Simulation summary

| Crystal | Space group | Method | Result |
|---|---|---|---|
| tetragonal CuIr3Ca2Si4 | #115 | r2SCAN meta-GGA | ΔE_f -0.8 eV atom⁻¹ |
| monoclinic B2TeO5 | #15 | r2SCAN+rVV10 | mean Bader charge on boron atoms 2.43 e; mean Bader charge on tellurium atoms 2.54 e; mean Bader charge on oxygen atoms -1.48 e |
| tetragonal V2Co2PbO8 | #110 | r2SCAN+U | effective hole mass parallel to the ab plane 22 mₑ; hole effective mass along the c axis 4.5 mₑ |
| hexagonal V3Zr2Si | #194 | r2SCAN meta-GGA | average vanadium spin moment with its induced spin polarisation included 1.29 μB |
| orthorhombic SnAgCa | #44 | r2SCAN meta-GGA | mean Bader basin volume V_Bader of Ca 14.7 Å^3; mean Bader basin volume V_Bader of Ag 26.8 Å^3; mean Bader basin volume V_Bader of Sn 32.4 Å^3 |
| C16H13IN2S | P-1 | r2SCAN+rVV10 | effective mass of electrons 6.60 mₑ |
| tetragonal Sn5Zn4Rb6S17 | #119 | r2SCAN+rVV10 | volume per atom 29 Å^3/atom |
| hexagonal Ti4Y2Ba6O17 | #194 | r2SCAN meta-GGA | E above hull 0.0 meV per atom; atomisation energy per atom 6.46 eV atom⁻¹; ρ 5.37 g/cc |
| orthorhombic InF (indium monofluoride) | #39 | r2SCAN+rVV10 | effective hole mass parallel to b 0.28 mₑ; m_h* along a 1.5 mₑ; hole effective mass along the c axis 2.0 mₑ |
| Cs(H3PO4)(H2PO4) | P21/c | r2SCAN meta-GGA | theoretical band gap E_g 6.3 eV |
| hexagonal SnIn4Sr | #191 | r2SCAN meta-GGA | ε″ (interband, 0.5 eV) 111; ε″ (interband, 0.75 eV) 83; ε″ (interband, 1 eV) 70; ε″ (interband, 1.25 eV) 51; ε″ (interband, 1.5 eV) 38; ε″ (interband, 2 eV) 24 |
| orthorhombic CuLaO3 | #57 | r2SCAN meta-GGA | bandgap pressure coefficient α_P 7.1 meV/GPa; theoretical hydrostatic deformation potential of the gap (dE_g/dlnV) -0.87 eV; theoretical derivative of the smallest direct gap with respect to ln V -0.89 eV; B 124 GPa |